Simulation summary

HSE06 predicts that Ru_Li in ferroelectric LiNbO3 (remark: less sure for a partly filled d or f shell; the host's gap is unsure) has a (2+/1+) thermodynamic transition level above the valence band edge of 3.09 eV and a (2+/1+) thermodynamic transition level below the conduction band edge of 2.14 eV.
HSE06 gives the V_O–V_Al center in θ-Al2O3 [C2/m, no. 12] (in its lowest form at each charge) (remark: not checked against measurements) a (1+/0) thermodynamic transition level above the valence band edge of 0.84 eV, a pressure dependence of the (+1/0) level above EV, d(ET − EV)/dP of -15 meV/GPa and a pressure derivative of the (+1/0) level depth below the conduction-band minimum of 61 meV/GPa.
HSE06 gives substitutional defect F_Se in an unsupported GaSe sheet one monolayer thick (remark: such values missed their lab check) a (1+/0) thermodynamic transition level above the valence band edge of 1.53 eV, a (1+/0) thermodynamic transition level below the conduction band edge of 1.31 eV, an ε(+1/0) − E_vac of -4.78 eV, a (0/1−) thermodynamic transition level above the valence band edge of 1.91 eV, a (0/1−) thermodynamic transition level below the conduction band edge of 0.94 eV and an ε(0/-1) − E_vac of -4.41 eV.
PBEsol on r²SCAN geometries predicts that an additional rhodium atom in the amorphous Al2O3 matrix (mean over cells' lowest sites) (remark: not checked against measurements; a learned potential made the glass; this method may prefer other sites) has a (2+/1+) thermodynamic transition level above the valence band edge of 1.14 eV and a (1+/1−) thermodynamic transition level above the valence band edge of 2.29 eV.
r²SCAN+rVV10 predicts that CO on N's site in free-standing monolayer h-BN (remark: such values missed their lab check) has a (1+/0) thermodynamic transition level above the valence band edge of -0.26 eV, an ε(+1/0) − E_vac of -6.30 eV, a (0/1−) thermodynamic transition level above the valence band edge of 2.74 eV and an ε(0/-1) − E_vac of -3.30 eV.
G₀W₀@r²SCAN + r²SCAN relaxation energies predicts that interstitial Al in Si2ON2 [Cmc21] (remark: a lower state may be missing; an unsure finite-size correction; the host's gap may be too narrow; not converged with the cell's size; not checked against measurements) has a (3+/2+) thermodynamic transition level above the valence band edge of 2.69 eV and a (2+/1+) thermodynamic transition level above the valence band edge of 3.00 eV.
r²SCAN predicts that Bi_Si in β-N4Si3 (net spin 1 μB at charge 0 and 0 μB at charge -1, in a metastable form at charge -1) (remark: one charge is never the lowest (negative U); this method missed its lab check) has a (0/1−) thermodynamic transition level above the valence band edge of 1.10 eV and a (0/1−) thermodynamic transition level below the conduction band edge of 3.88 eV.
HSE06 gives the O_i–Ti_Ga center in β-Ga2O3 (in its lowest form at each charge) (remark: not checked against measurements) a (1+/1−) thermodynamic transition level above the valence band edge of 2.44 eV, a pressure dependence of the (+1/-1) level above EV, d(ET − EV)/dP of 14 meV/GPa and a pressure derivative of the (+1/-1) level depth below the conduction-band minimum of 32 meV/GPa.
DD-r²SCAN predicts that V_Si in zircon-type O4SiZr (in its lowest form at each charge) (remark: a doubtful state; not checked against measurements) has a (1−/4−) thermodynamic transition level above the valence band edge of 3.64 eV, a pressure dependence of the (-1/-4) level above EV, d(ET − EV)/dP of 21 meV/GPa and a pressure derivative of the (-1/-4) level depth below the conduction-band minimum of 6 meV/GPa.
HSE06 gives Mn interstitial within a freestanding 2H-WS2 monolayer (remark: the same atoms are lower as another defect; such values missed their lab check) a (1−/2−) thermodynamic transition level above the valence band edge of 2.66 eV, a (1−/2−) thermodynamic transition level below the conduction band edge of -0.30 eV and an ε(-1/-2) − E_vac of -3.45 eV.
r²SCAN+rVV10+SOC predicts that Zr_Mo with an adjacent S vacancy in freestanding single-layer 2H-MoS2 (remark: such values missed their lab check) has a (1+/0) thermodynamic transition level above the valence band edge of -0.25 eV, a (1+/0) thermodynamic transition level below the conduction band edge of 1.98 eV, an ε(+1/0) − E_vac of -6.38 eV, a (0/1−) thermodynamic transition level above the valence band edge of 0.70 eV, a (0/1−) thermodynamic transition level below the conduction band edge of 1.03 eV and an ε(0/-1) − E_vac of -5.42 eV.
DD-r²SCAN gives Si on Hf's site in HfO2 [Pca21] (in its lowest form at each charge) (remark: not checked against measurements) a (0/1−) thermodynamic transition level above the valence band edge of 5.37 eV, a pressure dependence of the (0/-1) level above EV, d(ET − EV)/dP of 40 meV/GPa and a pressure derivative of the (0/-1) level depth below the conduction-band minimum of -29 meV/GPa.
r²SCAN+rVV10+SOC gives the F adatom on freestanding 1L b-Sb (buckled antimonene) (remark: such values missed their lab check) a (1+/0) thermodynamic transition level above the valence band edge of -0.31 eV, a (1+/0) thermodynamic transition level below the conduction band edge of 1.54 eV, an ε(+1/0) − E_vac of -5.11 eV, a (0/1−) thermodynamic transition level above the valence band edge of 0.52 eV, a (0/1−) thermodynamic transition level below the conduction band edge of 0.71 eV and an ε(0/-1) − E_vac of -4.28 eV.
G₀W₀@r²SCAN + r²SCAN relaxation energies gives Si_Ta in LiNbO3-type LiO3Ta (remark: the host's gap is unsure; the carriers probably lie mostly on the host's atoms; not converged with the cell's size; not checked against measurements) a (3+/1−) thermodynamic transition level above the valence band edge of 1.47 eV.
DD-r²SCAN gives V_In in CuAu-I ordered As2GaIn (an ordered alloy, in its lowest form at each charge) (remark: not checked against measurements) a (1−/2−) thermodynamic transition level above the valence band edge of 0.48 eV, a pressure dependence of the (-1/-2) level above EV, d(ET − EV)/dP of 4 meV/GPa and a pressure derivative of the (-1/-2) level depth below the conduction-band minimum of 96 meV/GPa.
r²SCAN+rVV10+SOC gives Ir-for-Pd substitution in suspended single-layer penta-PdS2 (remark: such values missed their lab check) a (1+/0) thermodynamic transition level above the valence band edge of -0.32 eV, a (1+/0) thermodynamic transition level below the conduction band edge of 1.74 eV, an ε(+1/0) − E_vac of -6.07 eV, a (0/1−) thermodynamic transition level above the valence band edge of 1.17 eV, a (0/1−) thermodynamic transition level below the conduction band edge of 0.24 eV and an ε(0/-1) − E_vac of -4.57 eV.